Computed values

Formula	Space group	System	Method	Remark	Result
triclinic Zr₁₀NbW	P1̄	-	PET-OMat-S (machine-learned potential)	-	incompressibility 85 GPa
monoclinic BeNaAgSiSe₄	C2	-	HSE06	-	atomic volume 23.1 A^3/atom
tetragonal Pd₂CuIn	P4/mmm	(110) biaxial strain, ε∥ = +2%, ε⊥ = 0	HSE06	-	computed bandgap 0.00 eV
hexagonal Zr₄GaSiC₂	P6̄m2	under biaxial strain of +1.2% in the (101̄0) plane	PET-OMat-S (machine-learned potential)	-	strain-induced change in total energy 3.510 meV atom⁻¹; half-trace of the in-plane stress tensor (compression negative) 2.758 GPa
hexagonal Zr₄ZnC₂Bi	P6̄m2	under biaxial strain of -2% in the (101̄0) plane	r2SCAN	-	cell length c 14.10 Å; mass density 7.877 g cm⁻³; nearest-neighbor distance averaged over all atoms 2.471 Å; minimum distance from Bi to its nearest neighbors 3.092 Å; distance from bismuth to the furthest atom in its first coordination sphere 3.415 Å; strain component in the direction normal to (101̄0) 1.536 %
Ag3CuAl4Te8	P-4	-	PBEsol	-	direction-averaged hole mass mh (harmonic mean) 0.241 m_0
tetragonal ZrNbSi₂Bi₂	P4mm	uniaxial [001] strain of -2.4%	PBEsol+DMFT	-	largest paramagnetic-state d-shell local moment at long times 0.081 Bohr magnetons; highest instantaneous on-site magnetic moment of the d electrons 1.739 Bohr magnetons; mass enhancement m*/m 1.041
monoclinic Ba₂Ca₄Si₃GeO₁₄	Pm	-	HSE06	-	computed bandgap 5.48 eV
cubic Ag₃TlTiS₄	P4̄3m	-	PBEsol	-	atomic volume 24.6 A^3/atom
tetragonal Gd₂MoO₂	I4/mmm	uniaxial [001] strain of -1%	PBEsol	-	DOS near EF (about ±0.2 eV) 0.686 states/eV per atom; electron spin polarization in an energy window around EF -78.18 %; maximum site-projected spin moment 6.806 Bohr magnetons; strain-induced change in total energy 0.221 meV atom⁻¹; uniaxial tensile stress (negative in compression) -0.590 GPa
rhombohedral LiTaO₃	R3̄c	shear strain of +6.75% between the [0001] and [11̄00] directions	PET-OMAD-S (machine-learned potential)	-	strain-induced change in total energy 16.39 meV atom⁻¹; shearing stress (τ) 7.320 GPa
Hf2GaAl3	R-3m	-	HSE06	doubtful	DOS near EF (about ±0.2 eV) 0.168 states/eV per atom
BeHg3Se2Te2	Cmm2	-	r2SCAN	-	mass density 7.354 g cm⁻³; nearest-neighbor distance averaged over all atoms 2.488 Å; unit cell dimension a 8.661 Å; b lattice parameter 8.777 Å; cell length c 6.083 Å; mean Be-site bond distance (CN = 4) 2.381 Å
cubic Mn₃Pt	Pm3̄n	-	PBEsol+SOC	not the ground state	net magnetic moment μ 2.48 Bohr magnetons per atom
hexagonal ZrPo	P6₃/mmc	uniaxial [11̄00] strain of +0.5%	LDA	-	softest optical mode frequency at q = 0 (negative if unstable) 96.22 cm⁻¹
cubic HBr	Fm3̄m	-	MS2	doubtful: it includes the strain energy of another functional's geometry	total-energy difference E − E_Cmc21 1226 meV atom⁻¹